DFT results

BrCl₂Tl₃ (space group No. 71) / r²SCAN+rVV10 / computed least direct gap: 2.40 eV / computed band gap with spin-orbit coupling: 2.18 eV
copper molybdenum fluoride CuMoF₆ (space group No. 2) / HSE06 / computed least direct gap: 2.25 eV
UGeMoO6 (space group P42nm) / HSE06 / computed least direct gap: 2.24 eV
Li10Zn4O9 (space group P42/nmc) / r²SCAN / computed least direct gap: 2.96 eV
C12H8O4 (space group P-1) / HSE06 / computed least direct gap: 3.19 eV / computed band gap with spin-orbit coupling: 3.13 eV
CrVO3 (space group P1) / r²SCAN+U / computed least direct gap: 1.06 eV
Tl2CuMnS4 (space group Fddd) / HSE06 / computed least direct gap: 1.12 eV
ordered Cs₀.₅Rb₁.₅MgPb (space group No. 6) / HSE06 / computed least direct gap: 0.34 eV / computed band gap with spin-orbit coupling: 0.07 eV / computed least direct gap with spin-orbit coupling: 0.31 eV
BGaO₄Sr (space group No. 55) / HSE06 / computed least direct gap: 5.60 eV / computed band gap with spin-orbit coupling: 5.60 eV
Nb₂O₅ (niobium pentoxide) (space group No. 11) / HSE06 / computed least direct gap: 4.32 eV / computed band gap with spin-orbit coupling: 4.09 eV [measured: Nb2O5 (amorphous): band gap = 3.4 eV; Nb2O5 (orthorhombic, Pbam): band gap = 3.5 eV]
potassium manganese chloride KMn₅Cl₁₂ (space group No. 11) / HSE06 / computed least direct gap: 0.60 eV
strontium selenide SrSe₂ (space group No. 15) / HSE06 / computed least direct gap: 1.49 eV / computed band gap with spin-orbit coupling: 1.41 eV
B₂Ga₂O₇Sr (space group No. 63) / GW (G0W0@r²SCAN) / computed least direct gap: 7.25 eV / quasiparticle weight at valence top: 0.79 / quasiparticle weight at conduction bottom: 0.86 / computed band gap with spin-orbit coupling: 7.16 eV / computed least direct gap with spin-orbit coupling: 7.25 eV
strontium bismuth palladium oxide SrBi₂PdO₆ (space group No. 146) / HSE06 / computed least direct gap: 2.28 eV / computed band gap with spin-orbit coupling: 2.14 eV / computed least direct gap with spin-orbit coupling: 2.19 eV
AlAsO₄ (aluminum arsenate) (space group No. 63) / HSE06 / computed least direct gap: 5.09 eV / computed band gap with spin-orbit coupling: 5.09 eV
sodium manganese chromium oxide Na₃MnCr₃O₈ (space group No. 166) / HSE06 / computed least direct gap: 3.16 eV
cesium cerium silver sulfide Cs₃Ce₂AgS₆ (space group No. 12) / r²SCAN+rVV10 / computed least direct gap: 0.92 eV
C₂H₆N₂S (space group No. 2) / HSE06 / computed least direct gap: 5.00 eV / computed band gap with spin-orbit coupling: 4.95 eV
ordered Rb₀.₅K₀.₅MnBr₃ (space group No. 15) / HSE06 / computed least direct gap: 4.88 eV
chromium titanium fluoride CrTiF₅ (space group No. 12) / HSE06 / computed least direct gap: 3.36 eV
rubidium potassium silver fluoride RbK₂AgF₆ (space group No. 14) / HSE06 / computed least direct gap: 4.02 eV
C₈H₆ClNO₂ (space group No. 19) / HSE06 / computed least direct gap: 4.25 eV / computed band gap with spin-orbit coupling: 4.24 eV
rubidium silver uranium sulfide Rb₂AgU₂S₆ (space group No. 12) / HSE06 / computed least direct gap: 0.53 eV
NiNb₂O₆ (nickel niobate) (space group No. 60) / HSE06 / computed least direct gap: 4.46 eV [measured: band gap = 2.2 eV (columbite-type orthorhombic)]